Within hybrid DFT (HSE06), CaZn3S4 (#38) is found to have a calculated energy gap of 3.11 eV.

Within hybrid DFT (HSE06), Hg3ZnSe3Te (#6) is found to have a calculated energy gap of 0.30 eV.